HgMn3S2Te2 [P3m1] by PET-OMat-S (machine-learned potential) -> formation energy -0.23 eV per atom
In2AlP3 [P-3m1], P3m1 ordered phase, 33% dissimilar pairs by LAK (remark: doubtful: it includes the strain energy of another functional's geometry) -> formation energy -0.10 eV per atom
Ca3GeS [Imma] by LDA -> formation energy -1.19 eV per atom
calcite-type ScBO3 [R-3c] by MACE-MPA-0 (machine-learned potential) -> formation energy -3.18 eV per atom
NiCu2AuSn2 [I4mm] by PBE -> formation energy -0.02 eV per atom
PbSnS2 [R3m] by PBE (remark: doubtful: it includes the strain energy of another functional's geometry) -> formation energy -0.32 eV per atom
GaBP2 [P-4m2] by LDA -> formation energy -0.23 eV per atom
LaAuTi2O6 [P4/mmm] by PBE -> formation energy -2.59 eV per atom
SrZn2Sb2 [P-4m2] by PBE -> formation energy -0.22 eV per atom
GeSb2S4, sheet by revTPSS -> formation energy -0.21 eV per atom
HgSnN2 [R3m] by PET-MAD-S 1.6 (machine-learned potential) -> formation energy 0.65 eV per atom
Li2IrMoO6 [R-3] by LDA (remark: doubtful: it includes the strain energy of another functional's geometry) -> formation energy -2.08 eV per atom
Mg2Zn4S3Se3 [P3m1] by PBEsol -> formation energy -0.89 eV per atom
ordered AuGa1.5Al1.5 [P-4m2] by PBEsol -> formation energy -0.09 eV per atom
VWO5 [I4mm] by PBE (remark: doubtful: it includes the strain energy of another functional's geometry) -> formation energy -2.17 eV per atom
CoGe [F-43m] by PBE -> formation energy 0.49 eV per atom